Computed values

Formula, Space group, Case, Theory, Remark, Result
TaInS2, P-6m2, r2SCAN lattice parameters and atomic positions, r2SCAN, -, "ρλ along the a axis at constant λ 17.9 ×10⁻¹⁶ Ω m²; resistivity–mean free path product for transport along c, constant-λ approximation 36.9 ×10⁻¹⁶ Ω m²; ρλ product (constant mean free path, from the direction-averaged conductivity) 21.6 ×10⁻¹⁶ Ω m²"
In2O3 in the amorphous state, -, "O atom (bonded to 3 In; 3.11 Å from the defect) at an O vacancy holding one H (charge -1; as H on metal; the missing O was bonded to 3 In; nearest metals In at 1.4 Å, In at 1.9 Å, In at 2.3 Å, In at 3.1 Å and In at 3.8 Å)", HSE06 on r2SCAN geometries, "such values missed their lab check; a learned potential made the glass; metals trap two of the electrons, and in HSE06 such forms are almost never as stable as charge +1", nuclear quadrupole coupling constant C_Q of ¹⁷O 5.54 MHz
amorphous In-Ga-Zn-O (In:Ga:Zn = 3:1:1), -, "In atom (bonded to 5 O; 3.61 Å from the defect) at interstitial H (charge +1; as a hydroxyl; nearest metals Ga at 2.5 Å, Zn at 2.6 Å, In at 2.7 Å, In at 2.9 Å and In at 3.1 Å)", LAK on r2SCAN geometries, "such values missed their lab check, which had only other elements; a learned potential made the glass", QCC C_Q for In-115 182 MHz
polar orthorhombic (Pca21) Hf0.75Zr0.25O2 with Ba on 3.12% of the cation sites and compensating vacancies on 1.56% of the O sites, -, "stress-free, one quasi-random Hf23Zr8BaO63 cell", LDA, not checked against measurements, VRH bulk modulus 216 GPa; arithmetic mean of the Voigt and Reuss shear moduli 109 GPa
reaction TiCl4* + Al* → TiCl3* + AlCl* on Al-terminated γ-TiAl(110), -, -, rev-vdW-DF2, this method puts whole depositions too far uphill, "reaction energy E_rxn, non-interacting separate adsorbates -0.37 eV"
clean Cu(111) surface, -, "reaction nPrCOOH → C4H7O2* + H* (by C-H scission; nPrCOOH = butanoic acid), 0.88 nm² supercell", r2SCAN+rVV10, -, Bader partial charge on the reacting Cu atom in the transition-state structure 0.13 e; Bader partial charge on the reacting C atom in the transition-state structure -0.09 e; Bader partial charge on the reacting H atom in the transition-state structure -0.12 e
single tin adatom on suspended monolayer TiS2 (1T polytype) without defects, -, at its final position after adsorption, r2SCAN+rVV10, -, Sn Bader charge 1.11 e; minimum Sn–S distance 2.58 Å; minimum Sn–Ti distance 3.28 Å
the gas-phase dissociative ionization e⁻ + MoCp(CO) → Mo(CO)⁺ + Cp + 2 e⁻, -, -, PBE0-D3(BJ)//ωB97X-D3(BJ), not checked against measurements; a ground state's spin is unsure, thermochemical threshold at 0 K 10.44 eV